Simulation summary

H_i near the a-Al₂O₃/a-In₃GaZn₂O₈ interface, 3.2 Å into the amorphous Al2O3 from interface 1, bonded to 1 O at charge +1, bonded to 3 Al at charge -1
functional: HSE06
remark: one site in one model; this method missed its lab check
Fermi contact coupling of 1H at the atom carrying the most spin, charge state 0: 1344.5 MHz